Relaxed structures from a DFT study of interstitial Zn at the As core of the Lomer edge dislocation in GaAs (F-43m)

They can include metastable forms and reference structures, such as a clean host or a free molecule. Learned potentials proposed many of the starting structures, and made any amorphous part.

The defect in the dipole's cell (As280Ga280Zn, charge +2), relaxed in r2SCAN:
561
Lattice="19.9079 -20.1493 -2.0116 19.9108 20.1493 1.9971 0 0 16.0337" pbc="T T T"
Ga 19.983 -17.99 0.011
As 22.063 -16.557 -0.005
As 18.111 -16.49 -0.003
Ga 24.428 -12.283 -0.008
Ga 20.442 -12.237 -0.004
Ga 16.543 -12.13 -0.002
Ga 12.628 -11.973 -0.003
As 26.507 -10.887 -0.009
As 22.454 -10.808 -0.008
As 10.612 -10.673 -0.004
As 14.634 -10.675 -0.005
As 18.531 -10.75 -0.006
Ga 8.635 -6.678 -0.002
Ga 12.595 -6.673 -0.005
Ga 16.491 -6.563 -0.006
Ga 20.355 -6.476 -0.007
Ga 24.354 -6.477 -0.008
Ga 28.425 -6.407 -0.004
Ga 32.564 -6.401 -0.014
As 10.613 -5.36 -0.003
As 6.73 -5.225 -0.002
As 14.499 -5.223 -0.005
As 18.347 -5.036 -0.007
As 22.304 -5.028 -0.008
As 26.331 -4.983 -0.007
As 34.693 -4.997 0.016
As 30.49 -4.88 0.009
Ga 9.403 -1.237 -0.002
Ga 11.835 -1.238 -0.003
Ga 5.572 -0.822 0.002
Ga 15.674 -0.822 -0.006
Ga 1.578 -0.738 0.013
Ga 19.682 -0.743 -0.006
Ga 23.709 -0.7 -0.005
Ga 37.41 -0.662 0.04
Ga 27.784 -0.617 0.009
Ga 33.108 -0.647 0.06
As 19.573 -19.4 2.002
Ga 18.303 -15.072 2.009
Ga 22.267 -15.134 2
As 20.339 -13.663 1.998
As 24.351 -13.735 1.996
As 16.477 -13.513 1.999
Ga 18.525 -9.356 1.999
Ga 22.446 -9.364 1.997
Ga 26.485 -9.402 1.997
Ga 30.516 -9.41 1.994
Ga 10.614 -9.331 2.001
Ga 14.622 -9.328 1.999
As 8.605 -8.018 2.002
As 12.62 -8.014 1.999
As 16.573 -7.931 1.999
As 20.464 -7.898 1.997
As 24.455 -7.931 1.997
As 28.498 -7.888 2.002
Ga 10.616 -4.028 2.001
Ga 6.852 -3.865 2.003
Ga 14.385 -3.863 2
Ga 18.153 -3.625 1.997
Ga 22.115 -3.598 1.996
Ga 26.19 -3.529 1.997
Ga 34.844 -3.519 2.003
Ga 30.459 -3.374 2.006
As 8.793 -2.509 2.001
As 12.439 -2.512 2.001
As 5.13 -2.212 2.004
As 16.107 -2.212 1.998
As 20.04 -2.148 1.997
As 24.044 -2.119 1.997
As 32.809 -2.062 2.029
As 37.006 -2.114 2
As 28.193 -2.028 2
Ga 8.193 1.912 2.004
Ga 13.051 1.909 1.999
Ga 4.072 2.102 2.008
Ga 17.177 2.097 1.997
Ga 21.186 2.145 1.997
Ga 25.121 2.208 2
Ga 28.788 2.68 1.997
Ga 32.258 2.683 2.012
As 10.618 3.108 2.001
As 6.249 3.47 2.003
As 14.992 3.468 1.999
As 19.095 3.583 1.998
As 23.063 3.636 1.997
As 26.766 3.93 1.994
As 34.272 3.945 1.989
As 30.524 4.275 1.993
Ga 8.596 7.715 2.002
Ga 12.632 7.713 2
Ga 16.712 7.861 1.999
Ga 20.706 7.895 1.997
Ga 24.598 8.005 1.995
Ga 28.511 8.169 1.993
As 10.613 9.239 2.002
As 14.63 9.262 2.001
As 18.691 9.334 1.999
As 22.611 9.394 1.996
As 26.504 9.468 1.994
Ga 24.652 13.58 1.996
Ga 16.774 13.659 2
Ga 20.79 13.666 1.998
As 18.828 15.119 2.011
As 22.795 15.112 1.999
Ga 35.958 2.281 2.092
Ga 19.967 -17.992 4.001
As 22.055 -16.562 4
As 18.088 -16.504 4.001
Ga 24.43 -12.282 4
Ga 20.442 -12.238 4.001
Ga 16.543 -12.132 4.002
Ga 12.628 -11.974 4.004
As 26.508 -10.887 4
As 18.53 -10.751 4.002
As 22.454 -10.808 4
As 10.612 -10.674 4.005
As 14.634 -10.675 4.003
Ga 8.635 -6.676 4.006
Ga 12.596 -6.672 4.003
Ga 16.493 -6.562 4.003
Ga 20.359 -6.474 4
Ga 24.363 -6.472 4
Ga 28.448 -6.386 4.001
Ga 32.577 -6.377 3.997
As 10.614 -5.36 4.005
As 6.73 -5.225 4.006
As 14.501 -5.223 4.003
As 18.349 -5.036 4.001
As 22.309 -5.028 4
As 26.343 -4.979 4
As 34.699 -4.976 4
As 30.511 -4.862 4.004
Ga 9.403 -1.237 4.005
Ga 11.835 -1.238 4.005
Ga 5.567 -0.821 4.009
Ga 15.676 -0.822 4.002
Ga 1.563 -0.738 4.013
Ga 19.684 -0.743 4.002
Ga 23.715 -0.699 4.001
Ga 37.353 -0.691 4.005
Ga 27.798 -0.619 4.005
Ga 33.221 -0.617 4.008
As 7.756 0.532 4.007
As 13.482 0.53 4.003
As 3.69 0.697 4.009
As 17.551 0.695 4.001
As 21.58 0.744 4.001
As 25.613 0.816 4.001
As 35.442 0.808 4.007
As 29.275 1.337 3.999
As 31.763 1.342 4.003
Ga 10.617 4.632 4.005
Ga 6.406 4.912 4.008
Ga 14.831 4.908 4.003
Ga 18.883 5.006 4.002
Ga 22.849 5.052 4.001
Ga 26.677 5.305 3.999
Ga 34.373 5.319 4.002
Ga 30.522 5.578 3.998
As 8.583 6.214 4.006
As 12.651 6.213 4.005
As 16.795 6.412 4.003
As 20.812 6.475 4.002
As 24.663 6.629 3.999
As 28.513 6.835 3.998
As 32.531 6.839 3.996
Ga 14.642 10.751 4.004
Ga 18.694 10.776 4.003
Ga 22.617 10.786 4
Ga 26.518 10.813 3.999
As 16.682 12.215 4.008
As 20.674 12.249 4.003
As 24.566 12.214 4
As 12.625 12.271 4.009
Ga 22.998 16.522 4.004
Ga 19.035 16.56 4.011
As 21.11 18.005 4.006
As 19.573 -19.4 6.001
Ga 18.303 -15.072 5.993
Ga 22.267 -15.134 6
As 20.34 -13.663 6.003
As 24.351 -13.736 6.002
As 16.477 -13.513 6.006
Ga 18.526 -9.355 6.005
Ga 22.448 -9.363 6.003
Ga 26.49 -9.397 6.002
Ga 30.52 -9.403 6.001
Ga 10.615 -9.33 6.008
Ga 14.623 -9.328 6.006
As 8.606 -8.017 6.01
As 12.621 -8.014 6.007
As 16.574 -7.931 6.006
As 20.466 -7.898 6.004
As 24.458 -7.93 6.002
As 28.503 -7.881 6.002
Ga 10.617 -4.028 6.009
Ga 6.852 -3.865 6.01
Ga 14.385 -3.863 6.008
Ga 18.154 -3.624 6.005
Ga 22.119 -3.597 6.004
Ga 26.201 -3.523 6.002
Ga 34.839 -3.515 6
Ga 30.497 -3.36 6.001
As 8.793 -2.51 6.008
As 12.44 -2.512 6.009
As 5.129 -2.213 6.011
As 16.108 -2.213 6.006
As 20.042 -2.148 6.005
As 24.048 -2.119 6.004
As 37.005 -2.117 5.999
As 28.206 -2.026 6.002
As 32.827 -2.031 6.001
Ga 8.192 1.912 6.011
Ga 13.051 1.909 6.007
Ga 4.067 2.102 6.012
Ga 17.177 2.098 6.005
Ga 21.186 2.145 6.005
Ga 25.121 2.207 6.004
Ga 35.939 2.227 5.998
Ga 28.788 2.68 6.002
Ga 32.259 2.687 6.001
As 10.618 3.107 6.009
As 6.247 3.469 6.011
As 14.992 3.468 6.007
As 19.095 3.584 6.006
As 23.063 3.636 6.005
As 26.766 3.93 6.003
As 34.283 3.934 6
As 30.522 4.276 6.001
Ga 8.598 7.717 6.01
Ga 12.633 7.716 6.009
Ga 16.712 7.864 6.007
Ga 20.705 7.897 6.006
Ga 24.597 8.006 6.003
Ga 28.51 8.17 6.002
As 10.615 9.242 6.011
As 14.63 9.266 6.009
As 18.69 9.335 6.008
As 22.61 9.395 6.004
As 26.503 9.468 6.003
Ga 24.651 13.582 6.004
Ga 16.774 13.679 6.009
Ga 20.785 13.673 6.007
As 18.832 15.123 6.007
As 22.794 15.111 6.006
Ga 19.983 -17.99 7.991
As 22.063 -16.557 8.005
As 18.111 -16.49 8.004
Ga 24.429 -12.283 8.005
Ga 20.443 -12.237 8.005
Ga 16.544 -12.13 8.007
Ga 12.628 -11.973 8.01
As 26.508 -10.887 8.004
As 22.454 -10.808 8.006
As 10.613 -10.673 8.013
As 14.635 -10.675 8.01
As 18.531 -10.75 8.009
Ga 8.636 -6.676 8.014
Ga 12.596 -6.672 8.011
Ga 16.493 -6.562 8.011
Ga 20.359 -6.475 8.008
Ga 24.363 -6.472 8.006
Ga 28.448 -6.386 8.002
Ga 32.577 -6.377 8.005
As 10.614 -5.36 8.013
As 6.731 -5.225 8.013
As 14.501 -5.223 8.012
As 18.35 -5.036 8.009
As 22.309 -5.028 8.008
As 26.343 -4.979 8.005
As 34.699 -4.976 8.001
As 30.511 -4.862 7.999
Ga 9.403 -1.237 8.012
Ga 11.835 -1.238 8.012
Ga 5.567 -0.821 8.014
Ga 15.676 -0.822 8.01
Ga 1.563 -0.738 8.011
Ga 19.684 -0.743 8.009
Ga 23.715 -0.699 8.006
Ga 37.352 -0.691 7.993
Ga 27.798 -0.619 8
Ga 33.221 -0.617 7.993
As 7.757 0.532 8.014
As 13.482 0.53 8.011
As 3.69 0.697 8.015
As 17.552 0.695 8.009
As 21.58 0.744 8.008
As 25.613 0.816 8.007
As 35.442 0.809 7.99
As 29.275 1.337 8.005
As 31.763 1.342 7.998
Ga 10.618 4.632 8.012
Ga 6.407 4.912 8.014
Ga 14.831 4.909 8.011
Ga 18.883 5.007 8.01
Ga 22.848 5.052 8.009
Ga 26.677 5.305 8.006
Ga 34.373 5.319 7.998
Ga 30.522 5.579 8.004
As 8.583 6.214 8.013
As 12.652 6.213 8.012
As 16.794 6.412 8.011
As 20.812 6.475 8.01
As 24.663 6.629 8.008
As 28.513 6.835 8.007
As 32.531 6.839 8.005
Ga 14.643 10.756 8.012
Ga 18.694 10.78 8.011
Ga 22.616 10.787 8.008
Ga 26.518 10.813 8.008
As 16.682 12.221 8.012
As 24.567 12.214 8.008
As 12.629 12.277 8.012
As 20.675 12.25 8.01
Ga 22.996 16.524 8.009
Ga 19.029 16.555 8.011
As 21.107 18.003 8.009
Ga 35.958 2.281 9.905
As 19.606 -19.378 10.008
Ga 18.308 -15.061 10.005
Ga 22.269 -15.133 10.009
As 20.344 -13.659 10.01
As 24.352 -13.734 10.01
As 16.48 -13.507 10.014
Ga 18.525 -9.356 10.013
Ga 22.446 -9.365 10.011
Ga 26.485 -9.403 10.008
Ga 30.516 -9.41 10.009
Ga 10.615 -9.33 10.017
Ga 14.623 -9.328 10.015
As 8.606 -8.017 10.018
As 12.621 -8.014 10.016
As 16.574 -7.931 10.015
As 20.465 -7.898 10.012
As 24.455 -7.932 10.009
As 28.498 -7.888 10.002
Ga 10.616 -4.028 10.016
Ga 6.852 -3.866 10.016
Ga 14.385 -3.863 10.016
Ga 18.153 -3.625 10.013
Ga 22.115 -3.598 10.011
Ga 26.19 -3.529 10.008
Ga 34.844 -3.52 9.998
Ga 30.459 -3.374 9.997
As 8.793 -2.509 10.016
As 12.439 -2.512 10.017
As 5.13 -2.212 10.018
As 16.107 -2.212 10.014
As 20.04 -2.148 10.013
As 24.044 -2.119 10.011
As 32.809 -2.062 9.972
As 37.005 -2.114 9.998
As 28.193 -2.028 10.004
Ga 8.194 1.912 10.017
Ga 13.052 1.909 10.015
Ga 4.072 2.102 10.017
Ga 17.177 2.097 10.013
Ga 21.186 2.145 10.012
Ga 25.121 2.208 10.009
Ga 28.788 2.68 10.007
Ga 32.258 2.683 9.989
As 10.618 3.108 10.017
As 6.249 3.47 10.018
As 14.992 3.468 10.015
As 19.095 3.584 10.014
As 23.063 3.636 10.013
As 26.766 3.93 10.011
As 34.272 3.945 10.011
As 30.524 4.275 10.009
Ga 8.598 7.716 10.017
Ga 12.633 7.716 10.016
Ga 16.712 7.864 10.015
Ga 20.705 7.897 10.013
Ga 24.597 8.006 10.012
Ga 28.511 8.169 10.011
As 10.615 9.242 10.015
As 14.63 9.266 10.015
As 18.691 9.335 10.014
As 22.611 9.395 10.012
As 26.504 9.468 10.012
Ga 24.651 13.582 10.011
Ga 16.774 13.679 10.015
Ga 20.785 13.673 10.013
As 18.832 15.124 10.014
As 22.794 15.111 10.012
Ga 33.107 -0.647 11.942
Ga 19.991 -17.983 12.018
As 22.07 -16.555 12.017
As 18.131 -16.471 12.018
Ga 24.429 -12.283 12.015
Ga 20.442 -12.238 12.017
Ga 16.545 -12.129 12.019
Ga 12.628 -11.972 12.02
As 26.506 -10.888 12.014
As 22.454 -10.809 12.015
As 10.613 -10.673 12.021
As 14.635 -10.674 12.019
As 18.532 -10.749 12.018
Ga 8.635 -6.677 12.022
Ga 12.595 -6.673 12.02
Ga 16.491 -6.563 12.019
Ga 20.355 -6.477 12.016
Ga 24.354 -6.478 12.014
Ga 28.425 -6.407 12.007
Ga 32.564 -6.401 12.016
As 10.613 -5.36 12.021
As 6.73 -5.225 12.021
As 14.499 -5.223 12.02
As 18.347 -5.036 12.017
As 22.304 -5.029 12.016
As 26.331 -4.984 12.012
As 34.693 -4.997 11.985
As 30.49 -4.88 11.993
Ga 9.403 -1.238 12.019
Ga 11.835 -1.238 12.02
Ga 5.573 -0.822 12.021
Ga 15.674 -0.822 12.018
Ga 1.578 -0.738 12.011
Ga 19.682 -0.743 12.016
Ga 23.709 -0.7 12.012
Ga 37.41 -0.662 11.957
Ga 27.784 -0.617 11.995
As 7.759 0.533 12.023
As 13.481 0.531 12.019
As 3.698 0.699 12.024
As 17.55 0.695 12.017
As 21.577 0.745 12.016
As 25.607 0.817 12.014
As 35.463 0.862 11.998
As 29.268 1.334 12.014
As 31.76 1.365 12.011
Ga 10.618 4.632 12.021
Ga 6.408 4.911 12.022
Ga 14.832 4.908 12.019
Ga 18.884 5.006 12.018
Ga 22.85 5.051 12.017
Ga 26.678 5.304 12.015
Ga 34.376 5.328 12.011
Ga 30.526 5.577 12.013
As 8.584 6.214 12.021
As 12.652 6.213 12.02
As 16.795 6.411 12.019
As 20.813 6.474 12.018
As 24.664 6.628 12.016
As 28.516 6.833 12.016
As 32.531 6.841 12.013
Ga 14.642 10.751 12.02
Ga 18.694 10.776 12.018
Ga 22.617 10.786 12.017
Ga 26.518 10.813 12.016
As 16.682 12.215 12.015
As 20.674 12.249 12.016
As 24.566 12.214 12.015
As 12.625 12.271 12.016
Ga 22.998 16.522 12.014
Ga 19.035 16.56 12.01
As 21.11 18.005 12.013
As 19.606 -19.378 14.028
Ga 18.308 -15.061 14.03
Ga 22.269 -15.133 14.024
As 20.344 -13.659 14.024
As 24.352 -13.734 14.021
As 16.48 -13.507 14.025
Ga 18.524 -9.356 14.023
Ga 22.445 -9.366 14.021
Ga 26.483 -9.404 14.019
Ga 30.509 -9.414 14.018
Ga 10.614 -9.331 14.026
Ga 14.623 -9.328 14.024
As 8.606 -8.017 14.026
As 12.62 -8.014 14.024
As 16.573 -7.931 14.024
As 20.464 -7.898 14.022
As 24.453 -7.932 14.02
As 28.495 -7.887 14.019
Ga 10.613 -4.031 14.025
Ga 6.853 -3.87 14.026
Ga 14.38 -3.865 14.024
Ga 18.146 -3.627 14.022
Ga 22.102 -3.602 14.021
Ga 34.819 -3.626 14.017
Ga 26.151 -3.541 14.019
Ga 30.248 -3.481 14.018
As 8.791 -2.506 14.025
As 12.436 -2.512 14.025
As 5.132 -2.21 14.028
As 16.101 -2.212 14.023
As 20.033 -2.147 14.022
As 24.026 -2.117 14.021
As 32.828 -2.051 14.018
As 37.061 -2.104 14.016
As 28.135 -2.015 14.019
Zn 35.029 -0.652 14.016
Ga 8.195 1.911 14.027
Ga 13.052 1.908 14.024
Ga 4.076 2.101 14.029
Ga 17.177 2.097 14.022
Ga 21.186 2.145 14.021
Ga 25.122 2.206 14.021
Ga 35.984 2.309 14.015
Ga 28.789 2.677 14.019
Ga 32.267 2.687 14.017
As 10.619 3.108 14.025
As 6.252 3.47 14.027
As 14.992 3.468 14.024
As 19.095 3.583 14.022
As 23.064 3.635 14.022
As 26.768 3.929 14.019
As 34.277 3.953 14.017
As 30.527 4.272 14.018
Ga 8.596 7.715 14.026
Ga 12.632 7.713 14.025
Ga 16.712 7.861 14.023
Ga 20.706 7.895 14.022
Ga 24.598 8.005 14.02
Ga 28.511 8.169 14.019
As 10.613 9.239 14.024
As 14.63 9.262 14.023
As 18.691 9.333 14.023
As 22.611 9.394 14.021
As 26.504 9.468 14.02
Ga 24.652 13.58 14.02
Ga 16.774 13.659 14.024
Ga 20.79 13.666 14.021
As 18.828 15.12 14.01
As 22.795 15.112 14.019
As 7.758 0.533 16.032
As 13.481 0.53 16.028
As 3.698 0.699 16.035
As 17.55 0.695 16.026
As 21.577 0.745 16.026
As 25.607 0.817 16.028
As 35.462 0.862 16.032
As 29.268 1.334 16.024
As 31.76 1.365 16.024
Ga 10.617 4.631 16.03
Ga 6.407 4.911 16.033
Ga 14.832 4.908 16.028
Ga 18.884 5.005 16.027
Ga 22.85 5.051 16.026
Ga 26.678 5.304 16.024
Ga 34.376 5.328 16.023
Ga 30.525 5.577 16.023
As 8.583 6.214 16.031
As 12.651 6.212 16.029
As 16.795 6.411 16.028
As 20.813 6.474 16.026
As 24.664 6.628 16.024
As 28.516 6.833 16.023
As 32.531 6.842 16.022
Ga 14.642 10.743 16.029
Ga 18.696 10.773 16.028
Ga 22.617 10.785 16.025
Ga 26.518 10.813 16.024
As 16.68 12.211 16.028
As 20.674 12.248 16.026
As 24.566 12.214 16.024
As 12.623 12.262 16.029
Ga 19.124 16.489 16.027
Ga 23.006 16.514 16.026
As 21.122 18.015 16.026
